DFT results

At the HSE06 on r2SCAN geometries level, the 12 Zn atoms in amorphous InGaZnO_x (In/Ga/Zn molar ratio 3/2/1) (defect-free, quenched sample 6) (remark: such values missed their lab check; a learned potential made the glass) shows an all-site mean magnitude of C_Q (eQV_zz/h) for ⁶⁷Zn of 21.2 MHz, a ⟨abs(C_Q)⟩ of ⁶⁷Zn over the 7 sites with 4 Zn–O bonds each of 20.5 MHz and a ⟨abs(C_Q)⟩ of ⁶⁷Zn over the 5 sites with 5 Zn–O bonds each of 22.2 MHz.